At the LDA level, TaFeS4 (Cmmm) ((001) biaxial strain, ε = +1%) shows a DOS within ~0.4 eV of EF of 0.698 states/eV per atom and a largest local spin magnetic moment μ_spin of 1.287 μ_B.
At the PBEsol level, NbPCl (P-6m2) (cell parameters taken from NbPBr) shows a DOS within ~0.4 eV of EF of 0.739 states/eV per atom.
At the PBEsol level, NbTaHf2C4 (P2/m) shows a DOS within ~0.4 eV of EF of 0.293 states/eV per atom.
According to PBEsol, Sn3Th5 (P63/mcm) (remark: doubtful) has a DOS within ~0.4 eV of EF of 0.927 states/eV per atom.